{"compound": "thermal ALD of Cu on Cu(111) from [Cu(Me-amd)]2, then AlH3(N(CH3)3)", "system": "doses: 10 Pa for 2 s then 100 Pa for 10 s, with 5 s purges, Me-amd: N,N'-dimethylacetamidinate", "method": "a mean-field microkinetic model on r2SCAN+rVV10//rev-vdW-DF2 (worse than guessing on published processes)", "remark": "this model missed its lab check; the precursor already loosens a ligand as it lands; the model has no sink for the precursor's carbon, so any that stays limits growth; the cycles deposit an excess of the co-reactant's metal, off the film's composition, with solid Cu9Al4 favoured; the co-reactant alone keeps depositing its own metal", "net growth per cycle of copper at a deposition temperature of 100 °C [atoms/nm²]": 7.6}